First-principles data

Formula & Symmetry & Functional & Remark & Result \\
\hline
copper magnesium tungsten oxide (CuMg₂WO₆) & P2₁/c, no. 14 & r2SCAN shifted to the HSE06 gap & - & optical absorption edge at 1 μm⁻¹ (direct transitions only) 3.49 eV; calculated absorption onset energy minus bandgap 0.05 eV; optical absorption edge at 10 μm⁻¹ (direct transitions only) 3.53 eV; direct optical absorption coefficient α at λ = 589 nm 0.00 per μm; ideal solar cell efficiency for a 0.5 μm thick absorber with direct absorption only 1.2 % \\
Be2PN3 & Cmc21 & r²SCAN & - & r2SCAN E_g w/o SOC 5.53 eV \\
Sr3Br5Cl & P2/m & r2SCAN+rVV10 shifted to the HSE06 gap & - & refractive index n at 34° from [100] (λ = 589 nm) 1.71; RI at 589 nm (33° from the c axis) 1.72; refractive index n_b at 589 nm 1.74 \\
Pt2Cu3Au3 & Immm & r²SCAN & - & resistivity–mean free path product along the worst axis 11.4 ×10⁻¹⁶ Ω m² \\
Y₅Ni₃ intermetallic & P6₃/mcm, no. 193 & r²SCAN & - & partial DOS of Y 4d states at E_F per eV and Y atom 1.04; partial DOS of Ni 3d states at E_F per eV and Ni atom 0.34 \\
silver rhodium oxide (AgRhO₃) & Pmma, no. 51 & r²SCAN & metallic, and in good metals electrons carry most of the heat & ratio of bulk to shear moduli (K/G) 3.61; longitudinal speed of sound 5.46 km s⁻¹; shear-wave speed c_s 2.46 km s⁻¹; mean sound velocity v_m 2.77 km s⁻¹; Θ_D 364 K; minimum lattice contribution to the thermal conductivity 1.1 W/m·K \\
TiVGa₂ intermetallic & P4/mmm, no. 123 & r²SCAN & - & σ_abs/V for a small spherical nanoparticle in water at λ = 400–700 nm 14 μm²/μm³; σ_abs/V for a small spherical nanoparticle in water at λ = 700–1350 nm 5.6 μm²/μm³ \\
calcium indium phosphide (CaIn₂P₂) & R3̄m, no. 166 & r2SCAN+rVV10 & - & mean Bader atomic volume of calcium 13.7 Å3; mean Bader atomic volume of indium 24.5 Å3; mean Bader atomic volume of phosphorus 30.0 Å3 \\
Dy4Ni13C4 & Cmmm & r²SCAN & - & elastic modulus c11 287 GPa; elastic modulus c12 142 GPa; elastic modulus c13 106 GPa; elastic modulus c22 271 GPa; elastic modulus c23 114 GPa; elastic modulus c33 284 GPa \\
Al₂As₂KNaO₉ & Pnma, no. 62 & r²SCAN & - & m_e*[010] 0.44 m0; electron effective mass m_e* along the a direction 0.49 m0; effective electron mass in the c direction 0.56 m0 \\
lanthanum cobalt arsenide (La₆CoAs₂) & Pmc2₁, no. 26 & r2SCAN+rVV10 & - & volume per atom 27.6 A^3/atom \\
Ba3VO5 & P4/ncc & r2SCAN+U & - & largest sphere-integrated spin magnetisation 0.72 Bohr magnetons; splitting between spin-up and spin-down bands averaged over the top 1 eV of filled states 0.000 eV; mean spin-splitting energy over the first 1 eV of the unoccupied bands 0.002 eV; ΔE (lowest non-altermagnetic order minus lowest altermagnetic order) 0.1 meV per magnetic atom \\
calcium palladium tin antimonide (Ca₂Pd₄Sn₃Sb) & P4̄m2, no. 115 & r²SCAN & - & ε_2 at 3 eV excluding the intraband (Drude) term 5.6; ε_2 at 5 eV excluding the intraband (Drude) term 6.9 \\
BaSr2Fe2N4 & Immm & r²SCAN & - & magnetization M 0.00 μ_B/atom \\
Y₄NiRh₂ intermetallic & R3̄m, no. 166 & r²SCAN & - & hyperbolic window width 0.00 eV; average interband contribution to Im(ε) in the 800–2500 nm range 29 \\
SbSc₂Se & Pmmn, no. 59 & r²SCAN & - & mean Bader atomic volume of scandium 12.0 Å3; mean Bader atomic volume of antimony 37.8 Å3; mean Bader atomic volume of selenium 31.7 Å3 \\
CaRuAl4Si2 & P4/mmm & r²SCAN & - & real dielectric function ε_1(633 nm) 2.8; ε″(633 nm) 19 \\
thallium gadolinium manganese selenide (TlGdMnSe₃) & Cmcm, no. 63 & r2SCAN+rVV10 & - & VB1–VB2 splitting in the spin channel of the VBM 0.15 eV \\
Y5RuAg2 & Pbam & r²SCAN & - & mean Bader atomic volume of yttrium 18.8 Å3; mean Bader atomic volume of ruthenium 39.0 Å3; mean Bader atomic volume of silver 35.9 Å3 \\
CrPt₉Sn₂ intermetallic & P4/mmm, no. 123 & r²SCAN & - & Cr 3d orbital occupancy per atom 4.9; occupied Cr 3d band centre relative to E_F -1.96 eV; Pt 5d orbital occupancy per atom 9.0; occupied Pt 5d band centre relative to E_F -3.48 eV; Sn 5s orbital occupancy per atom 1.4; occupied Sn 5s band centre relative to E_F -8.29 eV \\
mercury gold sulfide (HgAu₂S₂) & C2/m, no. 12 & r2SCAN + spin-orbit coupling & - & r2SCAN+SOC band gap 1.41 eV \\
iron aluminum silicide (Fe₃Al₂Si) & P6₃/mmc, no. 194 & r²SCAN & - & σ_abs/V for a small spherical nanoparticle in water at λ = 400–700 nm 11 μm²/μm³; σ_abs/V for a small spherical nanoparticle in water at λ = 700–1350 nm 4.2 μm²/μm³ \\
Hf₂Pt₉Sn intermetallic & P4/mmm, no. 123 & r²SCAN & - & DOS at E_F with SOC 0.17 per eV per atom \\
cesium mercury bromide (Cs₆HgBr₅) & C2/m, no. 12 & r2SCAN+rVV10 & - & m_e* at 13° from a 2.0 m0; m_e*[010] 2.6 m0; m_e* (13° from c*) 3.8 m0 \\
Ag3In & I4/mmm & r²SCAN & - & ε_2 at 0.5 eV excluding the intraband (Drude) term 77; ε_2 at 0.75 eV excluding the intraband (Drude) term 27; ε_2 at 1 eV excluding the intraband (Drude) term 15; ε_2 at 1.25 eV excluding the intraband (Drude) term 14; ε_2 at 1.5 eV excluding the intraband (Drude) term 9.9; ε_2 at 2 eV excluding the intraband (Drude) term 8.4 \\
CsCl-type Mg₀.₅Hg₀.₅ & - & r²SCAN & - & mean Bader atomic volume of magnesium 6.8 Å3; mean Bader atomic volume of mercury 34.3 Å3 \\
Sr3CaCl4F4 & P4mm & r²SCAN & - & Cl 3p orbital occupancy per atom 5.8; centroid of the occupied Cl 3p PDOS (E_VBM = 0) -0.94 eV; F 2p orbital occupancy per atom 5.8; centroid of the occupied F 2p PDOS (E_VBM = 0) -2.69 eV \\
chromium cobalt germanide (CrCoGe) & P6₃/mmc, no. 194 & r²SCAN & - & color coordinate L* 74; a* -1; b* coordinate in CIELAB colour space 2; C*_ab 2 \\
BaPt₂Al intermetallic & R3̄m, no. 166 & r²SCAN & - & distance between the nearest platinum and aluminum atoms 2.57 Å; distance between the nearest barium and platinum atoms 3.40 Å \\
magnesium nickel germanide (MgNi₆Ge₆) & P6/mmm, no. 191 & r²SCAN & - & mean Bader atomic volume of magnesium 5.7 Å3; mean Bader atomic volume of nickel 11.7 Å3; mean Bader atomic volume of germanium 16.0 Å3 \\
MgZrIrIn intermetallic & F4̄3m, no. 216 & r2SCAN shifted to the HSE06 gap & - & direct optical absorption coefficient α at λ = 589 nm 7.5 per μm; ideal solar cell efficiency for a 0.5 μm thick absorber with direct absorption only 12.6 % \\
Sc₃PdPt₂In₃ intermetallic & P6̄2m, no. 189 & r²SCAN & - & real dielectric function ε_1(633 nm) 2.6; ε″(633 nm) 27 \\